α-cristobalite SiO2(101) slab bearing 4.9 single silanols (≡Si-OH) per square nanometer of surface, band of the rock of CH3 bonded to Si (the 3rd highest in wavenumber of 3 such; one mode per cell) at the reacting site after the step Hf-O-H* + SiMe3(NMe2) → Hf-O-SiMe3* + HNMe2 (earlier: HfCl4 binds at O-H and loses Cl as HCl, then H2O replaces the grafted group's Cl with OH, releasing HCl (three times)), supercell cross-section 1.6 nm²
functional: r2SCAN+rVV10
remark: such values missed their lab check in r2SCAN+rVV10; the product may have lower forms
harmonic frequency: 672 cm⁻¹
harmonic wavenumber after deuteration (H → D): 506 cm⁻¹